Computed values

When Ca3Mg4Y2 (space group P-3m1) is calculated with r²SCAN, the unit cell dimension a is 5.553 angstrom, the c lattice constant is 10.35 angstrom, the crystallographic density D_x is 2.376 g/cc, the mean NN distance is 3.288 angstrom and the minimum atomic pair distance r_min is 3.247 angstrom.
We ran SG4 on the (100) γ-TeO2 surface (space group P2_12_12_1) (10.7 Å thick layer) and found that its electron affinity is 3.74 eV.
When Si substituting for Bi (8-fold site) in RuBi2O6 (space group C2/m) (1 in 8) is calculated with r²SCAN, the density of states N(E) averaged over approximately E_F ± 0.4 eV is 0.321 states/eV per atom.
When the (11-20) surface of Ti2InN (space group P63/mmc) (7.6 Å film) is calculated with r2SCAN+SOC, the theoretical bandgap is 0.00 eV. As measured, bulk Ti2InN (Cr2AlC type, P63/mmc) has a band gap of 0 eV (a metal, no gap).
We ran HSE on the (110) W5As4 surface (space group I4/m) (6.8 Å thick layer) and found that its work function Φ is 4.15 eV.
When a neutral C vacancy (site 4 of 4) in ZrSi2C3 (space group Pmm2) (48-atom cell) is calculated with LDA, the theoretical energy gap between occupied and unoccupied states is 0.000 eV.
We ran LDA on a neutral Si-on-Ni antisite in SrNi2Si (space group Pmmn) (32-atom cell) and found that its density of states N(E) averaged over approximately E_F ± 0.4 eV is 0.510 states/eV per atom.
When the (110) TaVW4 surface (space group P4/mmm) (6.7 Å thick layer) is calculated with r2SCAN+SOC (remark: doubtful: it includes the strain energy of another functional's geometry), the surface energy σ is 3.42 J/m².
We ran GGA-PBEsol on a neutral Pd antisite on the Ti site in Ti4PdS8 (space group I-4m2) (26-atom simulation cell) and found that its theoretical energy gap between occupied and unoccupied states is 0.027 eV.
When Pb at the Ge position in MgAg2GeS4 (space group I-4) (sublattice concentration 1/5) is calculated with HSE, the theoretical maximum gap around the Fermi energy is 1.721 eV and the theoretical energy gap between occupied and unoccupied states is 1.721 eV.
We ran HSE on Zr4CuNi (space group I422) and found that its theoretical bandgap is 0.00 eV.
When Ti4MoCo3 (space group P4/mmm) is calculated with GGA-PBEsol, the min. optical phonon freq. at Γ (imag. as negative) is 74.14 cm-1.